LDA gives trigonal GeBi2Sb2Te7 in P-3m1, no. 164 ([11-20] axis strained uniaxially by +3%) a strain energy of 5.145 meV atom⁻¹ and a uniaxial stress (tension positive) of 1.753 GPa.
PBEsol+D3 gives trigonal CdHgSTe in P3m1, no. 156 ([0001] axis strained uniaxially by +0.5%) a strain energy of 0.122 meV atom⁻¹ and a uniaxial stress (tension positive) of 0.275 GPa.
PET-OMAD-S (machine-learned potential) gives tetragonal RhAuPb4 in I422, no. 97 ([110] axis strained uniaxially by -0.8%) a strain energy of 0.315 meV atom⁻¹ and a uniaxial stress (tension positive) of -0.536 GPa.
GFN1-xTB (tight binding) gives monoclinic InAl5P6 in Cm, no. 8 (under uniaxial strain of -3% in the [010] direction, other dimensions fixed) a strain energy of 7.807 meV atom⁻¹ and a uniaxial stress (tension positive) of -3.849 GPa.
PET-OMat-S (machine-learned potential) predicts that monoclinic Ag5CuSn2 in Pm, no. 6 ([010] axis strained uniaxially by +1%) has a strain energy of 0.240 meV atom⁻¹ and a uniaxial stress (tension positive) of 0.408 GPa.
PBE predicts that orthorhombic Ta2O5 (tantala) in Pmm2, no. 25 ([010] axis strained uniaxially by +1.6%) has a strain energy of 1.849 meV atom⁻¹ and a uniaxial stress (tension positive) of 2.631 GPa.
MACE-MPA-0 (machine-learned potential) predicts that tetragonal Fe5Co3Pt2 in P4/mmm, no. 123 (-3% (001) biaxial strain) has a strain energy of 11.93 meV atom⁻¹ and an average in-plane normal stress (+ tensile, − compressive) of -4.996 GPa.
PBEsol gives HfZrTi2O8 in Pm (+3% uniaxial strain along [010]) a strain energy of 4.707 meV atom⁻¹ and a uniaxial stress (tension positive) of 4.951 GPa.
PBEsol predicts that trigonal GeSi4C in P3m1, no. 156 (under biaxial strain of +2% in the (0001) plane, other dimensions fixed) (remark: doubtful) has a strain energy of 8.546 meV atom⁻¹.
SevenNet-l3i5+D3(BJ) (machine-learned potential) predicts that columbite titania ([001] axis strained uniaxially by -0.5%) has a strain energy of 0.181 meV atom⁻¹ and a uniaxial stress (tension positive) of -1.124 GPa.
PBEsol gives trigonal ordered Mg0.2Zn0.8O in P3m1, no. 156 (+1% (0001) biaxial strain) a strain energy of 1.410 meV atom⁻¹ and an average in-plane normal stress (+ tensile, − compressive) of 2.060 GPa.
PBE predicts that tetragonal VAu4 in I4/m, no. 87 (under biaxial strain of +2.4% in the (110) plane, other dimensions fixed) (remark: doubtful) has a strain energy of 16.53 meV atom⁻¹.
PBE predicts that a freestanding sheet of Hf3ZrSe4Te4 (-1.5% in-plane biaxial strain) has a strain energy of 4.670 meV atom⁻¹ and an avg. in-plane σ2D (tension > 0) of -1.161 N/m.
rSCAN predicts that tetragonal Pb3SnSe4 in P4/mmm, no. 123 ([110] axis strained uniaxially by +2.4%) has a strain energy of 6.130 meV atom⁻¹ and a uniaxial stress (tension positive) of 2.743 GPa.
rigid-ion Morse (force field) predicts that orthorhombic ordered Zr0.5Ti0.5O2 in Cmmm, no. 65 ([010] axis strained uniaxially by +2.25%) has a strain energy of 8.936 meV atom⁻¹ and a uniaxial stress (tension positive) of 10.68 GPa.
r2SCAN+D3(BJ) gives hexagonal WSeTe in P63mc, no. 186 (under biaxial strain of +1.5% in the (0001) plane, other dimensions fixed) a strain energy of 6.251 meV atom⁻¹ and an average in-plane normal stress (+ tensile, − compressive) of 2.843 GPa.
GFN1-xTB (tight binding) predicts that monoclinic Ga3AlP3As in Cm, no. 8 ([010] axis strained uniaxially by -3%) has a strain energy of 6.597 meV atom⁻¹ and a uniaxial stress (tension positive) of -3.224 GPa.
PET-OMAD-S (machine-learned potential) predicts that hexagonal Ti2InN in P63/mmc, no. 194 (under uniaxial strain of +3% in the [0001] direction, other dimensions fixed) has a strain energy of 8.470 meV atom⁻¹ and a uniaxial stress (tension positive) of 6.426 GPa.
MACE-MPA-0 (machine-learned potential) gives rhombohedral BiRuO3 in R3c, no. 161 (under biaxial strain of +1.5% in the (0001) plane, other dimensions fixed) a strain energy of 6.134 meV atom⁻¹ and an average in-plane normal stress (+ tensile, − compressive) of 4.900 GPa.
PBE gives cubic ordered CdTe0.75Se0.25 in P-43m, no. 215 (+0.5% (111) biaxial strain) a strain energy of 0.235 meV atom⁻¹ and an average in-plane normal stress (+ tensile, − compressive) of 0.335 GPa.
PET-OMat-S (machine-learned potential) predicts that orthorhombic Ba2ZrTiO6 in Amm2, no. 38 (+3% (001) biaxial strain) has a strain energy of 21.32 meV atom⁻¹ and an average in-plane normal stress (+ tensile, − compressive) of 7.468 GPa.
PET-OMat-S (machine-learned potential) gives cuprite copper(I) oxide ([001]–[110] shear strain: +2.25%) a strain energy of 0.031 meV atom⁻¹ and a τ of 0.010 GPa.
GFN1-xTB (tight binding) gives SnSi3Ge4 in Cm (+0.8% biaxial strain in the (001) plane) a strain energy of 1.291 meV atom⁻¹ and an average in-plane normal stress (+ tensile, − compressive) of 1.070 GPa.
PBEsol predicts that a sheet of Sb4Se5S (-0.8% uniaxial strain in its plane, at right angles to a shortest lattice vector) has a strain energy of 0.198 meV atom⁻¹ and a uniaxial stress (tension positive) of -0.241 N/m.
PBE predicts that hexagonal CsRbMg2Cl6 in P-6m2, no. 187 (under biaxial strain of -3% in the (0001) plane, other dimensions fixed) has a strain energy of 6.850 meV atom⁻¹ and an average in-plane normal stress (+ tensile, − compressive) of -1.228 GPa.
SevenNet-0 (machine-learned potential) gives tetragonal GeScSbSe2Te2 in I-4m2, no. 119 ([001] axis strained uniaxially by -1.2%) a strain energy of 1.102 meV atom⁻¹ and a uniaxial stress (tension positive) of -1.039 GPa.
PBE predicts that a sheet of MoS2 (-0.5% uniaxial strain along a shortest lattice vector) has a strain energy of 0.353 meV atom⁻¹ and a uniaxial stress (tension positive) of -0.636 N/m.
PET-MAD-S 1.6 (machine-learned potential) gives a freestanding sheet of PtSe2 (platinum diselenide) (-1.5% in-plane biaxial strain) a strain energy of 4.369 meV atom⁻¹ and an avg. in-plane σ2D (tension > 0) of -1.129 N/m.
r2SCAN gives trigonal ordered Sn0.875Si0.125 in P3m1, no. 156 (-1.5% (0001) biaxial strain) a strain energy of 5.201 meV atom⁻¹ and an average in-plane normal stress (+ tensile, − compressive) of -1.711 GPa.
PET-OMat-S (machine-learned potential) predicts that orthorhombic CaPtGa in Pnma, no. 62 ([100] axis strained uniaxially by +2%) has a strain energy of 1.902 meV atom⁻¹ and a uniaxial stress (tension positive) of 1.455 GPa.
PBE+D4 predicts that tetragonal ordered In0.5Ga0.5N in P-4m2, no. 115 (under biaxial strain of +1% in the (001) plane, other dimensions fixed) has a strain energy of 2.377 meV atom⁻¹ and an average in-plane normal stress (+ tensile, − compressive) of 3.154 GPa.
PBE predicts that hexagonal Y3NiAlS7 in P63, no. 173 (-2% (0001) biaxial strain) (remark: not the ground state) has a strain energy of 5.301 meV atom⁻¹ and an average in-plane normal stress (+ tensile, − compressive) of -2.071 GPa.